Calculated properties

Within r²SCAN, Y2AuGa2 (space group C2/m) is found to have a DOS at the Fermi level of 0.39 per eV per atom.
Within r²SCAN, MnNi5Te (space group P4/mmm, no. 123) is found to have a reflectance (λ = 450 nm) of 56 %, a reflectance (λ = 550 nm) of 65 %, a reflectance (λ = 633 nm) of 66 % and a reflectance (λ = 650 nm) of 66 %.